## 3R-molybdenum disulfide (R3m, no. 160), at p = 1 GPa
GFN1-xTB (tight binding) results
remark: doubtful: it relaxed to a cell whose proportions differ from the given one's by over 8%
lowest optical phonon at the zone centre (negative if imaginary): 242.3 cm⁻¹

## Ga3BN2P2 (P-4m2)
HSE06 hybrid DFT results
lowest optical phonon at the zone centre (negative if imaginary): 124.5 cm⁻¹

## Cu3Se2 (R32)
DFT (PBEsol) results
lowest optical phonon at the zone centre (negative if imaginary): 100.5 cm⁻¹
resistivity from phonons at 300 K (in the basal plane): 126.6 μΩ cm
resistivity from phonons at 300 K (along c): 55.92 μΩ cm
electron-phonon coupling constant λ: 0.594
electrons' mean free path at 300 K: 1.837 nm

## tin selenide (SnSe) (P63mc, no. 186), using the GeSe cell parameters
r²SCAN+rVV10 results
lowest optical phonon at the zone centre (negative if imaginary): 33.47 cm⁻¹